Calculations on ZrTiGe4O12 in C2 with PBE+rVV10L yield a computed VBM–CBM gap of 3.24 eV. With DFT (PBEsol), we obtain for KCo2Mg9 in P6/mmm (remark: doubtful) a volume per atom of 23.4 Å³/atom.